Computed values

Task: estimate the PBEsol result for Si_Co–V_Co defect complex in cubic CoSi₂ (No. 225) (remark: the same calculation in r2SCAN missed its lab check on diffusion in compounds).
Answer: effective formation energy (stoichiometric crystal at 300 °C) 1.38 eV

Q: What does r²SCAN give for an ordered alloy with tin at a site fraction x = 1/16 on the silicon sublattice of Si (No. 227) (neutral Si15Sn cell of symmetry F-43m, in shear on (111) along [11-2], other stresses relaxed)?
A: The volume change (at 21% shear strain) is -1.6 %, the volume change (at 24.5% shear strain) is -2.3 %, the volume change (at 28% shear strain) is -3.0 %, the volume change (at 31.5% shear strain) is -3.8 %, the volume change (at 35% shear strain) is -4.7 % and the volume change (at 38.5% shear strain) is -5.7 %.

Task: estimate the ωB97M-V//r²SCAN+rVV10 result for the reaction Zn* + F* + CH4(g) → Zn(CH3)* + HF(g) at a top Zn atom (originally bonded to 5 F) on (110)-oriented ZnF₂ surface (1.65 nm² cell) (remark: not checked against measurements).
Answer: reaction energy of the ligand's uptake 2.11 eV

Task: estimate the transition-state theory on r²SCAN+rVV10 result for a single Pt atom adsorbed on Ag(111) (remark: this method missed its lab check on barriers; only a scale, as the barrier is under 3 kT).
Answer: rate per path of hopping in the easiest direction (25 °C) 2.5e+11 s⁻¹, rate per path of hopping in the easiest direction (100 °C) 3.7e+11 s⁻¹, rate per path of hopping in the easiest direction (250 °C) 5.9e+11 s⁻¹ and rate per path of hopping in the easiest direction (400 °C) 7.6e+11 s⁻¹

Task: estimate the ωB97M-V//r²SCAN+rVV10 result for Hf(NEt2)4 adsorbed on amorphous SiO2 with 2.1 OSiMe3 and 2.1 OH per nm² (coverage 0.69 per nm², intact) (remark: not checked against measurements; one small patch, and a learned potential made the glass; the surface is metastable, as it has a lower form).
Answer: adsorption energy (negative if bound) -1.13 eV

Q: What does B2GP-PLYP-D3(BJ)//ωB97X-D3(BJ) give for gaseous RhH(PF3)3 (name: hydridotris(trifluorophosphine)rhodium) (remark: not checked against measurements)?
A: The vertical ionization energy is 9.14 eV, the adiabatic ionization energy is 8.63 eV, the vertical electron affinity is 1.08 eV, the adiabatic electron affinity is 2.06 eV and the anion vertical detachment energy is 3.17 eV.

Q: What does r²SCAN give for an O atom (bonded to 1 In, 1 Ga and 1 Zn; to 1 In, 1 Ga and 2 Zn without the defect; 2.51 Å from the defect) at interstitial H (charge -1; as a hydroxyl; nearest metals Zn at 2.5 Å, Zn at 2.6 Å, In at 2.6 Å, In at 2.8 Å and Ga at 2.9 Å) in am-InGaZnO₄ (remark: not checked against measurements; a learned potential made the glass; metals trap two of the electrons, and in HSE06 such forms are almost never as stable as charge +1; includes a lasting rearrangement of the glass; without the cell's charged background, about 0.2 eV higher per unit of positive charge; with the core hole its sign may differ)?
A: The initial-state O 1s binding-energy shift (relative to its element's mean in the defect-free film) is -0.88 eV and the initial-state O 1s binding-energy shift (relative to the same atom without the defect) is -0.69 eV.

Task: estimate the HSE06 on r²SCAN geometries result for an In atom (bonded to 6 O; 3.56 Å from the defect) at interstitial H (charge -1; as H on metal; nearest metals In at 1.8 Å, Zn at 1.8 Å, In at 3.0 Å, Zn at 3.1 Å and Zn at 3.2 Å) in a-In–Ga–Zn–O with cation ratio In:Ga:Zn = 2:1:2 (remark: such values missed their lab check, which had only other elements; a learned potential made the glass; usually not the lowest form at this charge).
Answer: quadrupole coupling C_Q of ¹¹⁵In -94 MHz

Q: What does r²SCAN give for an O vacancy in amorphous In-Zn oxide (In:Zn = 1:3) (153-atom sample no. 2) (remark: a learned potential made the glass; not checked against measurements; the RPA puts such levels lower in energy)?
A: The transition level below conduction band (+2/0, between each charge's most stable site) is -0.73 eV.

Q: What does ωB97M-V/C-PCM//B3LYP-D4 give for HO₂⁻-induced Ge–Si scission in Ge(SiH₃)(OH)₂-SiH₃ (a cluster mimicking SiGe) in aqueous medium via a pathway that preserves the reagent's O–O bond (3 further explicit waters, etchant at 1 mol/L, associative path) (remark: this method missed its lab check; the change with temperature is unreliable; ωB97M-V's barriers for Ge and SiGe are far above those from measured etch rates)?
A: The log10 of the Eyring rate per bond in s⁻¹ (80 °C, 1 mol/L of etchant) is -1.0.

Task: estimate the ωB97M-V//ωB97X-D3(BJ) result for the gas-phase dissociation Ta(OEt)4⁻ → Ta(OEt)3⁻ + OEt (remark: not checked against measurements; a structure keeps a stray imaginary mode).
Answer: dissociation energy at 0 K 4.92 eV

Q: What does ωB97X-D3(BJ) give for gaseous InH2(NH2)⁺ (doublet, cation of: amidodihydridoindium)?
A: The Hirshfeld charge on the In atom is 0.80 e, the Hirshfeld charge on each lone H on the central In is -0.06 e, the Hirshfeld charge on the amido ligand is 0.32 e, the Hirshfeld spin population on the In atom is 0.03, the Hirshfeld spin population on each lone H on the central In is 0 and the Hirshfeld spin population on the amido ligand is 0.97.

Task: estimate the transition-state theory with Eckart tunneling on PBE0-D3(BJ)//ωB97X-D3(BJ) result for the gas-phase oxidative addition CuCl + H2O → CuH(OH)Cl (remark: the same calculation in ωB97M-V missed its lab check on rates; needs a change of spin, so may be far slower; may be far slower at low pressure; a path in another spin may be far faster).
Answer: log10 of the rate constant in cm³ molecule⁻¹ s⁻¹ (100 °C, triplet path, high-pressure limit) -48.3, log10 of the rate constant in cm³ molecule⁻¹ s⁻¹ (200 °C, triplet path, high-pressure limit) -40.6, log10 of the rate constant in cm³ molecule⁻¹ s⁻¹ (300 °C, triplet path, high-pressure limit) -35.4 and log10 of the rate constant in cm³ molecule⁻¹ s⁻¹ (400 °C, triplet path, high-pressure limit) -31.8

Task: estimate the rev-vdW-DF2 on r²SCAN+rVV10 geometries result for the reaction Hf-O + H2O → Hf-OH + H-O of one molecule with one Hf-O bond in HfSiO₄ in non-crystalline form (lowest found in a search over such bonds) (remark: barely checked against measurements; a learned potential made the glass; probably about 0.2 eV too low, to judge by coupled cluster on molecules; the search is unsure in glasses with a metal; the molecule may have easier ways to react; the attacked bond doesn't fully break).
Answer: transition-state energy (relative to the free gas and the empty glass) -0.64 eV

Q: What does optB88-vdW on rev-vdW-DF2 geometries give for an ordered monolayer of the thiol C18H38S (R-SH → RS* + H*, R = octadecyl, H* on a surface anion) on WO₃(001) (monoclinic, clean surface) (3.69 molecules per nm², 2 per cell) (remark: this kind of calculation missed its lab check; such changes were mostly too negative; protons moved, so the layer isn't quite the equation's product)?
A: The change in work function on coating (the step in the vacuum level, with no band bending) is -1.84 eV.

Q: What does scalar-relativistic MP2 give for a neutral B atom interacting with a neutral Xe atom in vacuum (lowest electronic state found, classical scattering by the repulsive part of the potential, by centre-of-mass energy) (remark: not checked against measurements)?
A: The momentum-transfer cross section (at 100 eV) is 3.10 Å².

Q: What does rev-vdW-DF2//r²SCAN+rVV10 give for ZnEt2 adsorbed on bare α-Al2O3(0001) (coverage 0.73 per nm², intact) (remark: not checked against measurements; at best metastable, as a reacted form is lower in r2SCAN+rVV10)?
A: The adsorption energy (negative if bound) is -1.74 eV.

Q: What does r²SCAN give for an O atom (bonded to 1 In and 2 Ga; 3.42 Å from the defect) (the lower in coupling of 2 such) at interstitial H (charge +1; as a hydroxyl; nearest metals In at 2.6 Å, In at 2.7 Å, In at 2.7 Å, In at 3.0 Å and Ga at 3.0 Å) in In-Ga-O in the amorphous phase (In:Ga at. ratio 1:1) (remark: such values missed their lab check; a learned potential made the glass; includes a lasting rearrangement of the glass)?
A: The quadrupole coupling C_Q of ¹⁷O is 4.44 MHz and the field-gradient asymmetry η is 0.29.

Q: What does LAK on r²SCAN geometries give for an O atom (neighbours Ga at 1.86 Å (which has 3 O), Ga at 1.96 Å (5 O), Ga at 2.05 Å (6 O), Ga at 2.19 Å (5 O); 2.83 Å from the defect) at an O vacancy (charge +1; the missing O was bonded to 3 Ga; nearest metals Ga at 1.8 Å, Ga at 2.0 Å, Ga at 2.3 Å, Ga at 3.2 Å and Ga at 3.7 Å) in Ga-Zn-O in the amorphous phase (Ga:Zn at. ratio 5:1) (remark: not checked against measurements; a learned potential made the glass; this form is never the stable one in HSE06)?
A: The isotropic ¹⁷O hyperfine coupling is -64.7 MHz, the principal ¹⁷O hyperfine value (smallest in size) is -55.3 MHz, the principal ¹⁷O hyperfine value (middle in size) is -55.4 MHz and the principal ¹⁷O hyperfine value (largest in size) is -83.5 MHz.

Q: What does RPBE give for Cl at the Σ13 (320)[001] STGB in fcc Cu (one solute atom per 0.69 nm²) (remark: only its sign in r2SCAN was checked against measurements)?
A: The Rice-Wang change in the work of separation per solute atom (negative if embrittling) (solute at its most stable site on either fracture surface) is -2.88 eV.

Q: What does B2GP-PLYP-D3(BJ)//ωB97X-D3(BJ) give for the gas-phase electron-impact dissociative ionization e + GaClI → GaCl⁺ + I + 2e (remark: not checked against measurements)?
A: The thermochemical threshold energy at 0 K is 10.79 eV.

Q: What does r²SCAN ΔSCF give for Si substituting for In (Si_In) in CuAu-I ordered In₀.₅Ga₀.₅As (No. 115) (In and Ga in alternate (001) planes (the real alloy is mostly random), charge +1, atom: As with 1 Si at 2.41 Å, 2 Ga at 2.55 Å and 1 In at 2.67 Å, 2.4 Å from the defect) (remark: such values missed their lab check; one k-point can split like atoms by about 0.3 eV)?
A: The core-level As 3d binding-energy shift (relative to the perfect crystal) is 0.61 eV, the initial-state part of the As 3d shift (relative to the perfect crystal) is 0.61 eV and the final-state (screening) part of the As 3d shift (relative to the perfect crystal) is 0.00 eV.

Q: What does transition-state theory on optB88-vdW//r²SCAN+rVV10 give for tetrakis(dimethylamido)hafnium adsorbed on a full inhibitor layer of aniline (bound by aniline → C6H6N* + ½ H2; 2.0 per nm²), less one molecule per cell, on bare W(110) (1.48 nm² cell) (remark: not checked against measurements; with estimated vibrations)?
A: The Arrhenius activation energy of molecular desorption (250 °C) is 2.25 eV, the log10 of the rate constant of molecular desorption in s⁻¹ (150 °C) is -3.1, the log10 of the rate constant of molecular desorption in s⁻¹ (250 °C) is 2.0 and the log10 of the rate constant of molecular desorption in s⁻¹ (350 °C) is 5.5.

Task: estimate the r²SCAN+rVV10 result for the reaction HexSH → C6H13S* + H* (by S-H scission, opening one of the surface's Si-N bonds; HexSH = hexanethiol) on amorphous Si₃N₄ with surface densities of 4.3 NH₂ and 4.3 NH per nm² (1.16 nm² cell) (remark: this method missed its lab check on barriers; its edge-sharing tetrahedra may be unusually reactive; one patch of a glass that a learned potential made; the slab has a lower form).
Answer: activation barrier (from the adsorbed state) 0.74 eV and transition-state energy (relative to the separated reactants) -0.12 eV